Relaxed structures from a DFT study of these cases:
- a Ga vacancy with added H near the interface of Al2O3 on GaN(0001)
- a Ga vacancy near the interface of Al2O3 on GaN(0001)

They can include metastable forms and reference structures, such as a clean host or a free molecule. Learned potentials proposed many of the starting structures, and made any amorphous part.

A periodic cell (Al52Ga74H5N75O79, charge -2), relaxed in r2SCAN:
285
Lattice="11.4785 0 0 -0.4415 11.47 0 -0.3313 -0.3754 23.6772" pbc="T T T"
N 7.865 5.501 0.034
N 0.794 10.092 0.022
N 8.742 2.461 0.101
N 2.528 4.012 0.077
N 10.957 4.791 0.115
N 6.965 8.556 0.141
N 6.541 0.177 0.218
N 0.337 1.694 0.175
N 4.752 6.268 0.163
N 1.687 7.066 0.242
N 3.909 9.369 0.181
N 10.048 7.836 0.281
N 9.154 10.891 0.273
Ga 5.163 1.488 0.675
Ga 2.159 2.199 0.701
Ga 7.358 3.742 0.681
Ga 2.546 10.632 0.742
Ga 10.476 3.014 0.769
Ga 4.314 4.473 0.757
Ga 1.225 5.249 0.806
Ga 9.581 6.008 0.807
Ga 6.558 6.755 0.777
Ga 3.483 7.576 0.819
Ga 0.345 8.363 0.833
Ga 5.673 9.834 0.826
Ga 10.967 11.343 0.793
Ga 8.3 0.736 0.851
Ga 8.687 9.085 0.884
N 5.191 1.45 2.651
N 2.115 2.213 2.655
N 10.501 2.982 2.71
N 7.399 3.736 2.67
N 4.31 4.496 2.71
N 1.229 5.271 2.739
N 9.616 6.022 2.748
N 6.533 6.793 2.728
N 3.439 7.566 2.744
N 2.544 10.631 2.691
N 10.954 11.384 2.721
N 8.287 0.7 2.767
N 0.357 8.339 2.757
N 8.725 9.094 2.795
N 5.654 9.862 2.751
Ga 3.434 0.946 3.344
Ga 5.643 3.219 3.344
Ga 6.508 0.192 3.379
Ga 0.357 1.706 3.361
Ga 8.731 2.488 3.381
Ga 2.55 3.982 3.369
Ga 10.944 4.755 3.398
Ga 7.844 5.506 3.37
Ga 4.764 6.28 3.368
Ga 1.675 7.054 3.4
Ga 10.063 7.813 3.398
Ga 6.959 8.578 3.416
Ga 3.872 9.364 3.374
Ga 0.799 10.128 3.408
Ga 9.181 10.89 3.401
N 6.513 0.187 5.315
N 3.425 0.956 5.274
N 0.353 1.711 5.29
N 8.744 2.473 5.326
N 5.648 3.23 5.293
N 2.543 3.996 5.317
N 10.945 4.758 5.341
N 7.855 5.523 5.314
N 4.763 6.294 5.312
N 1.665 7.053 5.337
N 10.069 7.817 5.336
N 6.969 8.592 5.346
N 3.873 9.353 5.298
N 0.787 10.124 5.325
N 9.175 10.882 5.322
Ga 4.318 4.504 5.938
Ga 11.389 -0.071 6.034
Ga 8.291 0.677 5.982
Ga 5.174 1.447 5.969
Ga 2.103 2.2 5.979
Ga 10.52 2.96 5.999
Ga 7.412 3.739 5.963
Ga 1.228 5.272 5.999
Ga 9.619 6.037 5.978
Ga 6.534 6.803 5.96
Ga 3.434 7.583 5.961
Ga 0.356 8.36 5.979
Ga 8.751 9.106 5.985
Ga 5.624 9.874 5.979
Ga 2.549 10.642 6.015
N 11.301 -0.009 7.884
N 8.256 0.678 7.921
N 5.172 1.482 7.902
N 2.095 2.212 7.928
N 10.519 2.988 7.946
N 7.42 3.753 7.906
N 4.315 4.522 7.877
N 9.616 6.045 7.923
N 6.548 6.816 7.899
N 3.436 7.577 7.902
N 0.344 8.275 7.922
N 8.769 9.095 7.926
N 5.657 9.87 7.914
N 2.652 10.659 7.862
N 1.224 5.279 7.965
H 0.571 9.222 8.267
Ga 8.748 2.447 8.531
Ga 5.638 3.238 8.509
Ga 2.568 3.971 8.542
Ga 4.771 6.312 8.492
Ga 6.99 8.627 8.521
Ga 3.829 9.402 8.536
Ga 6.487 0.209 8.55
Ga 3.387 0.881 8.569
Ga 0.351 1.611 8.608
Ga 10.909 4.76 8.581
Ga 7.853 5.535 8.558
Ga 1.7 7.073 8.597
Ga 10.063 7.816 8.605
Ga 9.232 10.902 8.569
N 5.633 3.257 10.44
N 4.784 6.322 10.418
N 6.479 0.252 10.509
N 3.396 0.921 10.543
N 8.739 2.456 10.477
N 2.6 3.969 10.51
N 7.817 5.531 10.522
N 6.998 8.661 10.457
N 3.865 9.373 10.488
N 9.207 10.893 10.53
N 0.346 1.633 10.623
N 10.877 4.743 10.562
N 1.703 7.015 10.574
N 10.071 7.748 10.554
N 0.802 9.976 10.715
Ga 7.395 3.716 11.046
Ga 1.227 5.212 11.003
Ga 5.63 9.921 11.046
Ga 10.483 2.913 11.119
Ga 4.373 4.558 11.062
Ga 6.515 6.871 11.065
Ga 3.488 7.598 11.085
Ga 8.787 9.119 11.087
Ga 8.28 0.666 11.164
Ga 5.128 1.516 11.164
Ga 2.115 2.194 11.19
Ga 2.49 10.591 11.172
Ga 9.54 6.021 11.265
Ga 0.358 8.265 11.257
Ga -0.476 11.229 11.252
H 8.288 0.664 12.703
O 1.1 5.031 12.845
O 6.587 7.365 12.844
O 7.323 3.389 12.885
O 4.765 4.782 12.915
O 3.88 7.497 12.898
O 9.067 8.973 12.933
O 5.364 9.972 12.88
O 4.795 1.956 12.952
O 1.837 2.461 13.052
O 10.396 3.002 13.082
O 9.027 6.126 13.137
O 2.575 10.877 13.127
O 0.198 7.854 13.214
O -0.311 10.775 13.162
Al 5.609 3.325 13.732
Al 8.148 7.672 13.656
Al 0.511 3.582 13.775
Al 5.3 8.359 13.795
Al 8.737 2.893 13.872
Al 4.012 6.056 13.923
Al 0.822 6.38 13.938
Al 4.188 10.861 13.914
Al 10.575 9.235 14.043
Al 1.13 11.164 14.288
Al 2.843 2.428 14.528
O 8.649 1.328 14.763
O -0.31 5.245 14.832
O 2.411 6.203 14.774
Al 9.326 5.727 14.903
O 6.963 8.602 14.864
O 5.514 0.454 15.008
O 4.108 3.634 15.005
O 4.257 9.398 14.971
O 5.074 6.834 15.073
O 9.613 7.604 15.12
O 0.427 0.811 15.188
O 6.628 2.973 15.235
O 8.97 4.003 15.189
O 9.444 10.232 15.25
Al 10.157 0.492 15.346
O 3.017 0.811 15.283
O 0.734 9.666 15.253
O 1.343 3.181 15.371
Al 7.006 1.165 15.577
O 7.52 5.922 15.676
Al 7.955 9.626 15.948
Al 6.493 7.303 16.124
Al 7.458 4.204 16.294
Al 4.474 0.849 16.489
Al 2.407 6.484 16.519
Al 0.626 1.968 16.63
Al -0.172 5.035 16.62
O 7.227 11.074 16.552
Al 4.348 3.973 16.731
Al 4.061 9.151 16.655
O 10.323 1.406 16.848
O 2.569 8.213 16.864
Al 0.983 9.143 16.895
O 9.727 5.814 16.985
O 0.75 6.433 16.959
Al 9.616 7.601 17.009
O 7.965 8.267 17.104
O 6.134 1.434 17.201
O 3.821 2.387 17.304
O 5.924 4.52 17.387
O 3.243 5.227 17.43
O 5.319 8.05 17.35
O 10.783 8.879 17.442
O -0.052 3.529 17.516
O 3.965 10.749 17.454
O 8.498 3.804 17.783
Al 9.569 2.449 18.017
Al 7.137 0.363 18.065
O 1.494 1.407 18.137
O 1.561 9.874 18.487
Al 9.062 5.351 18.698
O 8.485 1.181 18.751
Al 3.304 2.332 18.984
O 9.699 7.227 19.022
Al 5.068 7.677 19.063
Al 10.261 9.283 19.119
Al 1.52 -0.011 19.217
Al 5.894 4.64 19.209
O 5.898 10.794 19.247
O 2.127 3.686 19.345
O 8.673 10.116 19.344
Al 4.081 10.656 19.348
O -0.638 11.008 19.312
Al 0.304 3.456 19.386
Al 2.928 5.324 19.373
O 4.65 6.014 19.434
O 3.745 8.813 19.424
O 10.552 2.186 19.513
O 10.705 4.952 19.465
O 1.682 6.647 19.479
O 3.395 0.611 19.601
Al 9.85 0.49 19.669
O 4.807 3.278 19.687
O 7.538 5.208 19.711
Al 1.943 8.451 19.651
Al -0.19 6.663 19.812
O 6.496 8.091 19.934
Al 7.105 9.685 19.856
O 0.119 8.504 20.08
O 1.575 -0.27 21.137
O 6.732 2.091 21.337
O 0.536 3.614 21.312
O 3.046 5.134 21.303
O 3.976 10.625 21.318
O 9.311 0.624 21.403
O 3.397 2.29 21.545
O 5.809 4.778 21.532
O 2.042 8.662 21.469
Al 5.24 2.945 21.567
O 8.963 3.858 21.578
O 10.792 6.321 21.557
O 7.235 9.76 21.626
Al 3.165 0.461 21.678
Al 7.606 5.134 21.659
O 8.023 6.924 21.72
O 4.828 7.646 21.738
O 10.018 9.264 21.725
Al 0.473 9.596 21.762
Al 8.347 2.134 21.895
Al 2.233 3.646 21.874
Al 10.61 4.521 21.912
Al 6.631 8.07 21.888
Al 4.478 5.899 21.983
Al 3.666 9.009 22.011
Al 9.632 7.526 22.137
Al 8.757 10.477 22.138
H -0.015 1.301 22.831
H 6.245 -0.226 22.874
H 1.35 6.715 22.899
N 3.095 0.516 23.641
N 5.261 2.871 23.641

A periodic cell (Al52Ga74H5N75O79, charge +3, net moment 1 μB), relaxed in r2SCAN:
285
Lattice="11.4785 0 0 -0.4415 11.47 0 -0.3313 -0.3754 23.6772" pbc="T T T"
N 7.866 5.504 0.043
N 0.798 10.097 0.035
N 8.741 2.468 0.108
N 2.53 4.012 0.068
N 10.955 4.795 0.115
N 6.538 0.18 0.22
N 0.334 1.698 0.18
N 4.753 6.269 0.161
N 1.686 7.071 0.244
N 6.966 8.558 0.15
N 3.908 9.371 0.184
N 10.048 7.842 0.291
N 9.154 10.899 0.28
Ga 5.157 1.492 0.656
Ga 2.157 2.204 0.678
Ga 7.353 3.748 0.664
Ga 4.308 4.479 0.74
Ga 2.545 10.635 0.728
Ga 8.296 0.743 0.834
Ga 10.474 3.022 0.753
Ga 1.225 5.253 0.782
Ga 9.58 6.016 0.792
Ga 6.554 6.758 0.765
Ga 3.483 7.579 0.801
Ga 0.344 8.368 0.82
Ga 5.67 9.837 0.811
Ga 10.966 11.348 0.78
Ga 8.684 9.094 0.871
N 5.182 1.456 2.652
N 2.107 2.22 2.655
N 10.495 2.991 2.711
N 7.389 3.744 2.669
N 4.301 4.504 2.706
N 1.224 5.279 2.731
N 9.608 6.03 2.747
N 6.524 6.8 2.729
N 3.433 7.572 2.743
N 2.538 10.634 2.703
N 10.948 11.391 2.733
N 8.276 0.707 2.766
N 0.352 8.344 2.765
N 8.716 9.102 2.799
N 5.646 9.868 2.752
Ga 3.429 0.954 3.314
Ga 0.351 1.718 3.332
Ga 5.637 3.226 3.323
Ga 2.544 3.989 3.347
Ga 6.5 0.196 3.358
Ga 8.722 2.497 3.355
Ga 10.941 4.765 3.374
Ga 7.84 5.51 3.353
Ga 4.76 6.283 3.352
Ga 1.673 7.054 3.381
Ga 10.054 7.814 3.374
Ga 6.953 8.58 3.398
Ga 3.872 9.362 3.35
Ga 0.791 10.126 3.376
Ga 9.168 10.896 3.372
N 6.495 0.195 5.311
N 3.41 0.964 5.274
N 0.338 1.726 5.294
N 8.724 2.486 5.313
N 5.628 3.24 5.286
N 2.526 4.008 5.31
N 10.932 4.775 5.33
N 7.837 5.534 5.306
N 4.745 6.31 5.308
N 1.653 7.063 5.335
N 10.052 7.826 5.329
N 6.951 8.604 5.344
N 3.858 9.364 5.304
N 0.769 10.126 5.346
N 9.158 10.895 5.324
Ga 11.367 -0.055 5.918
Ga 8.262 0.701 5.94
Ga 5.165 1.467 5.938
Ga 7.389 3.756 5.94
Ga 4.301 4.52 5.917
Ga 6.515 6.811 5.945
Ga 2.538 10.652 5.903
Ga 2.095 2.227 5.95
Ga 10.488 2.992 5.951
Ga 1.211 5.284 5.981
Ga 9.595 6.045 5.957
Ga 3.417 7.586 5.95
Ga 0.33 8.337 5.952
Ga 8.729 9.105 5.955
Ga 5.615 9.883 5.957
N 11.205 0.106 7.85
N 2.735 10.721 7.827
N 8.245 0.693 7.899
N 5.146 1.474 7.891
N 2.09 2.24 7.919
N 10.484 3 7.914
N 7.392 3.757 7.89
N 4.298 4.536 7.861
N 9.59 6.053 7.912
N 6.524 6.828 7.891
N 3.402 7.593 7.909
N 0.316 8.293 7.924
N 8.745 9.097 7.912
N 5.61 9.893 7.917
N 1.198 5.3 7.96
H 0.535 9.243 8.232
Ga 8.71 2.473 8.526
Ga 5.616 3.26 8.5
Ga 2.561 4.023 8.537
Ga 4.754 6.316 8.49
Ga 6.96 8.618 8.517
Ga 6.467 0.222 8.56
Ga 3.395 0.992 8.616
Ga 0.348 1.772 8.588
Ga 10.887 4.789 8.576
Ga 7.827 5.54 8.552
Ga 1.674 7.074 8.61
Ga 10.026 7.804 8.609
Ga 3.854 9.349 8.578
Ga 9.105 10.876 8.55
N 5.603 3.262 10.422
N 4.757 6.347 10.41
N 6.981 8.679 10.448
N 6.437 0.265 10.511
N 8.715 2.461 10.462
N 2.587 4.007 10.494
N 10.859 4.774 10.547
N 7.798 5.538 10.512
N 3.789 9.399 10.517
N 9.158 10.888 10.494
N 3.347 0.923 10.562
N 0.332 1.72 10.565
N 1.663 7.075 10.596
N 10.057 7.765 10.558
Ga 7.363 3.729 11.047
Ga 1.207 5.231 11.024
Ga 11.294 -0.029 11.084
Ga 10.429 2.982 11.138
Ga 4.367 4.579 11.072
Ga 6.497 6.872 11.063
Ga 3.472 7.595 11.135
Ga 8.762 9.111 11.134
Ga 5.621 9.925 11.06
Ga 8.22 0.702 11.175
Ga 5.107 1.55 11.194
Ga 2.115 2.257 11.207
Ga 9.506 6.015 11.29
Ga 0.274 8.149 11.416
Ga 2.576 10.651 11.36
N 0.683 10.072 11.469
H 8.325 0.579 12.699
O 1.094 4.998 12.844
O 6.625 7.358 12.822
O 0.077 10.626 12.803
O 7.306 3.346 12.86
O 4.801 4.791 12.895
O 3.907 7.497 12.917
O 9.155 8.933 12.949
O 5.426 9.942 12.881
O 4.722 2.002 12.954
O 1.831 2.438 13.024
O 10.376 2.985 13.056
O 9.063 6.112 13.153
O 2.701 10.854 13.214
O 0.222 7.77 13.283
Al 8.167 7.642 13.669
Al 5.609 3.331 13.753
Al 0.495 3.544 13.794
Al 5.359 8.319 13.826
Al 8.71 2.887 13.886
Al 4.057 6.036 13.937
Al 0.866 6.293 14.015
Al 4.315 10.808 13.972
Al 10.583 9.011 14.24
Al 1.278 11.154 14.393
Al 2.889 2.409 14.484
O 8.639 1.302 14.726
O -0.28 5.158 14.849
O 2.47 6.147 14.775
Al 9.358 5.694 14.948
O 7.019 8.578 14.851
O 5.511 0.504 15.007
O 0.375 0.74 14.966
O 4.129 3.638 14.993
O 4.366 9.377 15.01
O 5.134 6.817 15.063
O 9.688 7.593 15.143
O 6.656 2.973 15.22
O 8.979 3.98 15.189
O 0.71 9.621 15.225
O 9.472 10.22 15.191
Al 10.138 0.489 15.334
O 2.985 0.795 15.312
O 1.38 3.109 15.331
Al 7.022 1.171 15.593
O 7.568 5.925 15.664
Al 7.985 9.619 15.947
Al 6.533 7.291 16.152
Al 7.471 4.201 16.302
Al 4.491 0.856 16.527
Al 2.457 6.501 16.511
O 7.26 11.076 16.531
Al 0.676 1.969 16.6
Al 4.351 3.98 16.73
Al -0.121 5.068 16.655
Al 4.114 9.152 16.697
O 10.39 1.451 16.774
O 0.755 6.553 16.809
O 2.621 8.224 16.819
Al 0.988 9.05 16.896
O 9.757 5.795 16.972
Al 9.626 7.577 17.089
O 7.985 8.259 17.094
O 6.163 1.43 17.207
O 3.842 2.391 17.301
O 5.934 4.534 17.367
O 3.226 5.217 17.431
O 5.351 8.025 17.365
O 10.769 8.895 17.432
O 0.049 3.555 17.509
O 3.993 10.755 17.464
O 8.523 3.791 17.775
Al 9.601 2.436 17.991
Al 7.165 0.35 18.066
O 1.527 1.348 18.057
O 1.561 9.831 18.465
O 8.538 1.158 18.706
Al 9.076 5.319 18.708
Al 3.354 2.331 18.995
O 9.705 7.196 19.001
Al 5.084 7.667 19.083
Al 10.293 9.325 19.115
Al 1.55 -0.028 19.178
Al 5.907 4.639 19.195
O 5.925 10.788 19.247
O -0.613 11.026 19.301
Al 0.329 3.457 19.387
O 2.157 3.657 19.372
Al 2.929 5.32 19.378
O 4.655 6.002 19.438
O 1.667 6.64 19.432
O 3.757 8.809 19.423
O 8.699 10.114 19.369
Al 4.111 10.653 19.367
O 10.585 2.187 19.48
O 10.724 4.946 19.464
O 3.407 0.604 19.596
Al 9.88 0.502 19.679
O 4.841 3.268 19.68
O 7.546 5.199 19.705
Al 1.949 8.442 19.654
Al -0.193 6.663 19.828
O 6.514 8.087 19.946
Al 7.127 9.681 19.868
O 0.114 8.5 20.083
O 1.592 -0.285 21.127
O 0.538 3.606 21.315
O 3.04 5.146 21.302
O 3.989 10.623 21.324
O 9.331 0.638 21.408
O 6.733 2.067 21.357
O 3.42 2.287 21.547
Al 5.251 2.941 21.547
O 5.816 4.77 21.543
O 2.043 8.642 21.473
O 8.964 3.856 21.58
Al 7.61 5.133 21.636
O 10.791 6.32 21.565
O 7.244 9.76 21.641
Al 3.172 0.458 21.657
O 8.028 6.918 21.733
O 4.836 7.644 21.744
Al 2.241 3.64 21.843
O 10.035 9.269 21.75
Al 0.48 9.595 21.753
Al 8.353 2.135 21.888
Al 10.612 4.518 21.897
Al 6.638 8.068 21.88
Al 4.484 5.897 21.964
Al 3.67 9.004 21.999
Al 9.635 7.532 22.136
Al 8.768 10.483 22.13
H -0.021 1.303 22.835
H 6.241 -0.223 22.875
H 1.351 6.724 22.9
N 3.094 0.517 23.645
N 5.263 2.872 23.651

A periodic cell (Al52Ga74H5N75O79, charge +1, net moment 1 μB), relaxed in r2SCAN:
285
Lattice="11.4785 0 0 -0.4415 11.47 0 -0.3313 -0.3754 23.6772" pbc="T T T"
N 7.869 5.505 0.04
N 0.799 10.098 0.032
N 8.747 2.464 0.115
N 2.532 4.013 0.073
N 10.96 4.791 0.128
N 6.543 0.181 0.226
N 0.338 1.697 0.186
N 4.753 6.273 0.167
N 1.687 7.071 0.247
N 6.968 8.561 0.151
N 3.91 9.373 0.189
N 10.051 7.842 0.291
N 9.159 10.898 0.28
Ga 5.164 1.492 0.667
Ga 2.158 2.203 0.695
Ga 7.361 3.747 0.675
Ga 4.315 4.478 0.749
Ga 2.547 10.637 0.738
Ga 8.302 0.738 0.85
Ga 10.479 3.016 0.774
Ga 1.23 5.252 0.797
Ga 9.581 6.013 0.802
Ga 6.559 6.758 0.772
Ga 3.484 7.58 0.812
Ga 0.347 8.368 0.83
Ga 5.674 9.838 0.822
Ga 10.969 11.348 0.793
Ga 8.688 9.094 0.883
N 5.181 1.458 2.655
N 2.102 2.22 2.665
N 10.496 2.986 2.724
N 7.388 3.744 2.673
N 4.301 4.505 2.712
N 1.222 5.28 2.738
N 6.523 6.802 2.733
N 3.43 7.575 2.749
N 2.533 10.637 2.704
N 10.946 11.391 2.735
N 8.28 0.704 2.778
N 9.604 6.029 2.751
N 0.348 8.347 2.767
N 8.715 9.106 2.807
N 5.643 9.87 2.758
Ga 3.426 0.957 3.321
Ga 5.632 3.23 3.328
Ga 6.497 0.199 3.363
Ga 0.346 1.71 3.36
Ga 8.717 2.498 3.363
Ga 2.54 3.993 3.352
Ga 10.936 4.766 3.379
Ga 7.832 5.513 3.357
Ga 4.754 6.288 3.355
Ga 1.667 7.059 3.385
Ga 10.049 7.817 3.378
Ga 6.947 8.584 3.402
Ga 3.864 9.369 3.356
Ga 0.784 10.132 3.393
Ga 9.175 10.9 3.401
N 6.49 0.196 5.317
N 3.407 0.963 5.278
N 0.332 1.71 5.317
N 8.717 2.487 5.319
N 5.623 3.241 5.292
N 2.523 4.011 5.315
N 10.926 4.774 5.334
N 7.829 5.534 5.313
N 4.739 6.312 5.314
N 1.647 7.063 5.338
N 10.044 7.824 5.331
N 6.942 8.606 5.349
N 3.851 9.368 5.31
N 0.763 10.126 5.343
N 9.169 10.897 5.349
Ga 8.263 0.698 5.948
Ga 5.16 1.466 5.942
Ga 2.09 2.224 5.95
Ga 7.385 3.754 5.944
Ga 4.297 4.52 5.918
Ga 6.51 6.812 5.946
Ga 3.411 7.588 5.948
Ga 2.522 10.651 5.916
Ga 11.379 -0.069 6.044
Ga 10.486 2.985 5.956
Ga 1.205 5.284 5.979
Ga 9.591 6.043 5.956
Ga 0.325 8.343 5.95
Ga 8.725 9.106 5.956
Ga 5.607 9.887 5.959
N 2.699 10.717 7.833
N 8.227 0.694 7.904
N 5.131 1.479 7.899
N 2.077 2.247 7.917
N 10.473 3.012 7.915
N 7.379 3.759 7.899
N 4.288 4.54 7.868
N 9.577 6.054 7.914
N 6.511 6.832 7.897
N 3.392 7.596 7.913
N 0.301 8.294 7.921
N 8.726 9.1 7.911
N 5.59 9.897 7.924
N 11.34 -0.034 7.963
N 1.187 5.308 7.963
H 0.462 9.271 8.193
Ga 0.313 1.708 8.522
Ga 8.707 2.469 8.515
Ga 5.602 3.258 8.5
Ga 2.543 4.021 8.524
Ga 7.815 5.543 8.544
Ga 4.741 6.321 8.486
Ga 6.95 8.632 8.51
Ga 9.159 10.9 8.496
Ga 6.459 0.23 8.556
Ga 3.37 0.983 8.595
Ga 10.875 4.784 8.565
Ga 1.656 7.089 8.598
Ga 10.013 7.812 8.588
Ga 3.824 9.361 8.572
N 5.587 3.261 10.434
N 4.745 6.35 10.413
N 6.962 8.681 10.448
N 6.415 0.273 10.521
N 0.317 1.724 10.538
N 8.702 2.463 10.462
N 2.576 4.01 10.489
N 10.849 4.773 10.549
N 7.785 5.538 10.514
N 10.043 7.766 10.547
N 3.767 9.402 10.522
N 9.128 10.889 10.471
N 3.329 0.919 10.559
N 1.652 7.078 10.595
Ga 11.314 -0.064 10.891
Ga 7.353 3.726 11.039
Ga 1.195 5.231 11.011
Ga 10.425 2.97 11.119
Ga 4.351 4.582 11.067
Ga 6.487 6.876 11.056
Ga 3.459 7.598 11.13
Ga 8.75 9.12 11.109
Ga 5.603 9.931 11.051
Ga 8.216 0.697 11.162
Ga 5.077 1.552 11.198
Ga 2.085 2.253 11.168
Ga 9.498 6.015 11.274
Ga 0.258 8.15 11.398
Ga 2.547 10.652 11.357
N 0.63 10.089 11.535
H 8.295 0.587 12.69
O 1.105 4.989 12.84
O 6.624 7.353 12.823
O 7.296 3.348 12.862
O 4.792 4.8 12.898
O 3.902 7.502 12.918
O 9.15 8.936 12.928
O 5.422 9.939 12.881
O 0.073 10.542 12.894
O 4.671 2.029 12.978
O 1.828 2.42 12.997
O 10.381 2.987 13.053
O 9.063 6.113 13.15
O 2.705 10.85 13.21
O 0.226 7.759 13.268
Al 8.174 7.648 13.654
Al 5.608 3.347 13.757
Al 0.516 3.524 13.775
Al 5.361 8.318 13.818
Al 8.718 2.894 13.872
Al 4.052 6.044 13.938
Al 0.865 6.286 14
Al 4.313 10.8 13.974
Al 10.611 9.048 14.181
Al 2.937 2.391 14.419
Al 1.278 11.137 14.387
O 8.644 1.312 14.719
O 2.464 6.155 14.779
O 7.024 8.582 14.843
O -0.276 5.168 14.854
Al 9.363 5.704 14.941
O 5.524 0.5 14.998
O 0.393 0.738 14.981
O 4.137 3.643 15
O 4.367 9.373 15.014
O 5.135 6.821 15.062
O 9.694 7.609 15.13
O 6.654 2.974 15.226
O 8.975 3.99 15.178
O 0.733 9.616 15.247
O 9.485 10.23 15.168
Al 10.147 0.497 15.317
O 3.007 0.793 15.297
O 1.409 3.099 15.304
Al 7.03 1.173 15.586
O 7.566 5.927 15.67
Al 8.004 9.621 15.927
Al 6.539 7.3 16.146
Al 7.475 4.203 16.301
Al 4.493 0.855 16.522
Al 2.453 6.495 16.517
O 7.274 11.074 16.519
Al 0.694 1.956 16.568
Al 4.354 3.973 16.736
Al -0.124 5.069 16.657
Al 4.117 9.147 16.701
O 10.39 1.457 16.757
O 0.757 6.547 16.841
O 2.627 8.216 16.831
Al 0.994 9.05 16.908
O 9.755 5.805 16.962
Al 9.637 7.588 17.072
O 7.995 8.268 17.083
O 6.172 1.42 17.201
O 3.854 2.385 17.319
O 5.941 4.525 17.377
O 3.233 5.215 17.43
O 5.362 8.026 17.366
O 10.773 8.903 17.438
O 0.06 3.546 17.49
O 3.998 10.753 17.46
O 8.537 3.794 17.769
O 1.515 1.319 18.027
Al 9.619 2.439 17.98
Al 7.181 0.342 18.058
O 1.57 9.828 18.473
O 8.551 1.161 18.695
Al 9.083 5.327 18.702
Al 3.394 2.338 19.025
O 9.711 7.203 18.996
Al 5.091 7.667 19.084
Al 10.29 9.313 19.127
Al 1.552 -0.028 19.174
Al 5.921 4.642 19.209
O 5.931 10.79 19.242
O -0.611 11.017 19.314
Al 0.342 3.461 19.376
O 2.169 3.652 19.356
O 10.745 4.955 19.422
Al 2.94 5.317 19.383
O 4.663 6.002 19.428
O 1.683 6.638 19.442
O 3.764 8.81 19.413
O 8.695 10.116 19.352
Al 4.114 10.654 19.368
O 10.599 2.187 19.472
O 3.411 0.604 19.588
Al 9.885 0.503 19.677
O 4.863 3.269 19.693
O 7.562 5.201 19.706
Al 1.958 8.441 19.661
Al -0.185 6.66 19.824
O 6.52 8.089 19.945
Al 7.13 9.682 19.871
O 0.123 8.492 20.082
O 1.599 -0.283 21.124
O 0.547 3.624 21.304
O 3.055 5.138 21.299
O 3.991 10.623 21.32
O 9.335 0.636 21.403
O 6.748 2.078 21.352
O 3.419 2.287 21.533
O 5.824 4.781 21.537
O 2.052 8.648 21.473
Al 5.267 2.945 21.579
O 8.978 3.856 21.579
O 10.785 6.309 21.554
O 7.25 9.763 21.638
Al 3.173 0.458 21.674
Al 7.62 5.136 21.66
O 8.033 6.924 21.729
O 4.838 7.647 21.737
O 10.035 9.268 21.734
Al 0.486 9.599 21.764
Al 8.361 2.135 21.906
Al 2.245 3.642 21.863
Al 10.621 4.513 21.928
Al 6.643 8.072 21.894
Al 4.489 5.899 21.983
Al 3.675 9.008 22.016
Al 9.64 7.53 22.143
Al 8.774 10.484 22.14
H -0.018 1.303 22.841
H 6.25 -0.223 22.882
H 1.352 6.724 22.904
N 3.096 0.521 23.645
N 5.266 2.876 23.647
